Simulation summary

(100) In2MgTe4 surface in I-4
functional: band alignment in G0W0 (on r2SCAN's bands)
remark: about 0.7 eV less on a face of like energy
G₀W₀ ionisation potential (IP): 6.95 eV
G0W0 electron affinity of the most stable surface: 4.59 eV

(11-20) Bi2SeS2 surface in R-3m
functional: band alignment in G0W0 (on r2SCAN's bands)
G₀W₀ ionisation potential (IP): 5.82 eV
G0W0 electron affinity: 4.47 eV